{"formula": "amorphous In-Ga-O with In:Ga = 1:5", "case": "In atom (neighbours O at 2.14, 2.17, 2.24, 2.25 and 2.40 Å; H at 1.72 Å; nearest metal Ga at 3.11 Å; 1.72 Å from the defect) at interstitial H (charge -1; as H on metal; nearest metals In at 1.7 Å, Ga at 2.3 Å, Ga at 2.7 Å, Ga at 2.9 Å and Ga at 3.0 Å)", "xc": "r2SCAN", "remark": "such values missed their lab check, which had only other elements; a learned potential made the glass; usually not the lowest form at this charge; includes a lasting rearrangement of the glass", "¹¹⁵In quadrupole coupling C_Q (eQV_zz/h) [MHz]": -409, "electric-field-gradient (EFG) asymmetry η": 0.68}
{"formula": "initially bare Al(110), then modified (added O: 4.4 per nm²)", "case": "recoil ejection of AlO from the surface, kick along the outward normal to the group AlO as a whole with ligands that it shared with its neighbours, which has 1 Al-Al, 3 Al-O and 1 O-Al bonds to the surface and whose Al lies 0.94 Å below the highest atom, 0.90 nm² cell at 0 K", "xc": "r2SCAN+rVV10 on r2SCAN geometries", "remark": "the same calculation in r2SCAN missed its lab check on differences between elements' cohesive energies", "unrelaxed removal energy of neutral AlO (all atoms fixed) [eV]": 10.56}
{"formula": "a-InGaZnO4 (cooling rate 3 K/ps)", "case": "O atom (bonded to 3 In and 1 Ga; 3.63 Å from the defect) at interstitial H (charge -1; as H on metal; nearest metals Zn at 1.6 Å, Ga at 1.7 Å, Zn at 3.0 Å, Ga at 3.2 Å and In at 3.3 Å)", "xc": "LAK on r2SCAN geometries", "remark": "such values missed their lab check; a learned potential made the glass; usually not the lowest form at this charge", "NQCC C_Q for ¹⁷O [MHz]": 3.59}
{"formula": "fluorinated monoclinic HfO2(001) with 7.6 bridging F/nm², after adsorption of 5.7 HF/nm²", "case": "reaction HF(g) → HF(surface, split or whole), 1.05 nm² cell", "xc": "RPBE//r2SCAN+rVV10", "remark": "not checked against measurements; a rebuilt layer, which a real surface needn't reach; the starting surface has a lower form", "mean energy change of the reaction on going from zero to this coverage [eV]": -0.81, "average ΔE of reaction over the coverage range from 3.8 per nm² to the present coverage [eV]": -0.41}
{"formula": "bare AlAs(110)", "case": "reaction Te (adatom) + As (top layer) → Te (top layer) + As (adatom) (an adatom's exchange into the top layer), 1.36 nm² cell", "xc": "rev-vdW-DF2//r2SCAN+rVV10", "remark": "not checked against measurements", "reaction energy (ΔE_rxn) [eV]": 0.16, "ΔE_r (product at best site found) [eV]": 0.18}
{"formula": "polar orthorhombic (Pca21) ZrO2 with uncompensated vacancies on 3.12% of the O sites", "case": "clamped to the polar phase's (001) plane at -2% biaxial strain, in its own lowest orientation, Zr32O62 cell", "xc": "PBEsol", "remark": "not checked against measurements", "minimum pseudocubic lattice parameter [Å]": 4.951, "intermediate axis length of the pseudocubic unit cell [Å]": 5.149, "longest pseudocubic lattice constant [Å]": 5.267}
{"formula": "Sn at the Σ5 (210)[001] symmetric tilt grain boundary in bcc W", "case": "1.11 solute atoms per nm²", "xc": "RPBE", "remark": "the same calculation in r2SCAN missed its lab check", "solute segregation energy from its most stable site in bulk W to the most favourable segregation site (negative for exothermic segregation) [eV]": -1.24}
{"formula": "cuprite Cu2O", "case": "Cl–N complex (Cl_O–N_O), in its lowest form at each charge", "xc": "HSEsol", "remark": "not checked against measurements", "relaxation volume (charge state +1, electron reservoir at the VBM) [Å^3]": 12.9, "defect relaxation volume in charge state +1 at E_F = E_CBM [Å^3]": 16.6}
{"formula": "SiC", "sg": "F-43m", "case": "in tension along [210], other stresses relaxed", "xc": "RPBE", "tensile stress (true) at 15% extension [GPa]": 45.3, "tensile stress (true) at 17.5% extension [GPa]": 49.2, "tensile stress (true) at 20% extension [GPa]": 52.0, "tensile stress (true) at 22.5% extension [GPa]": 53.6, "tensile stress (true) at 25% extension [GPa]": 54.4, "tensile stress (true) at 27.5% extension [GPa]": 54.7}
{"formula": "Cu2Al3", "sg": "P-3m1", "case": "Al randomly substituted for Cu, 6.0 per 100 lattice sites, or 15% of the Cu sites, atoms at rest, averaged over directions", "xc": "r2SCAN + Kubo-Greenwood on PBEsol geometries", "remark": "a cell changed shape, which a film might not allow; it may no longer have this structure", "residual resistivity ρ_0 [μΩ·cm]": 32.2, "specific residual resistivity of the defects ρ_0/c [μΩ cm per % of sites]": 5.4}
{"formula": "(0001) face of bare cobalt", "case": "ordered monolayer of the carboxylic acid C11H5F17O2 (R-COOH → RCOO* + ½ H2, R = 1H,1H,2H,2H-perfluorodecyl), 3.81 molecules per nm², 2 per cell", "xc": "rev-vdW-DF2", "remark": "not checked against measurements; uncertain by about 0.2 μB", "coating-induced spin moment change of the ferromagnetic slab [μB per molecule]": -0.1}
{"formula": "Sr-doped antipolar orthorhombic Pbca Hf0.5Zr0.5O2 with 3.12% Sr on the cation sites and 1.56% charge-compensating O vacancies on the O sites", "case": "clamped to the polar phase's (111) plane at 0% biaxial strain, in its own lowest orientation, one quasi-random Zr16Hf15SrO63 cell", "xc": "r2SCAN+rVV10", "volume per cation site [Å^3]": 33.71, "σ_in-plane, mean (+ tensile, − compressive) [GPa]": 1.1}
{"formula": "the aqueous cleavage of the Si-O bond of Si(OH)2F-OSiH3 (a cluster model of SiO2) by HF", "case": "2 further explicit waters, etchant at 1 mol/L, associative path", "xc": "PBE0-D3(BJ)/SMD//B3LYP-D4", "remark": "this method missed its lab check", "Gibbs free energy change from the separated reactants to the product complex at 25 °C [kJ mol⁻¹]": 10.6}
{"formula": "oxidation of the Si–Ge bond in the SiGe cluster model SiH3-GeH3 by ClO⁻ in water", "case": "3 further explicit waters, etchant at 1 mol/L, one-step oxidation", "xc": "ωB97M-V/SMD//B3LYP-D4", "remark": "this method missed its lab check; only the oxidant's O transfer was searched, and its Cl transfer may be much faster; ωB97M-V's barriers for Ge and SiGe are far above those from measured etch rates", "Δ‡G at 25 °C (greatest increase from the reactants or any preceding local minimum) [kJ mol⁻¹]": 62.1, "base-10 logarithm of the per-bond Eyring rate in s⁻¹ at 25 °C and an etchant concentration of 1 mol L⁻¹": 1.9, "Eyring log(k_2/M⁻¹ s⁻¹) per bond at 25 °C and infinite dilution": 1.9}
{"formula": "hydroxylated wurtzite ZnO(0001), with 5.6 bridging OH per nm²", "case": "Mo atom (bonded to 6 C) of intact adsorbed Mo(CO)6, coverage 0.92 per nm²", "xc": "HSE06 ΔSCF on r2SCAN+rVV10 geometries", "remark": "not checked against measurements; the slab has an unscreened polarization field; a bond of the surface opens; less sure for a transition metal in a compound", "Mo 3d5/2 binding energy shift referenced to Mo bonded to 6 C in gaseous molybdenum hexacarbonyl [eV]": -3.77}
{"formula": "SiHCl3* → SiCl3* + H*, Ni/Si-terminated NiSi(111), 1.3 iPr-amd nm⁻² precoverage", "case": "1.54 nm² cell, iPr-amd: N,N'-diisopropylacetamidinate", "xc": "optB88-vdW//rev-vdW-DF2", "remark": "the same calculation in rev-vdW-DF2 missed its lab check on clean surfaces' barriers; the layer rearranges into a higher form than its reference, and a lower one may exist; the clean surface's cell may differ in width", "change in apparent activation energy relative to the clean surface, both measured from the gas phase [eV]": 0.08}